According to r²SCAN, monoclinic Au₈Cd₃ (C2/m) has a mean distance from the Cd site to its 12 nearest neighbours of 2.949 Å.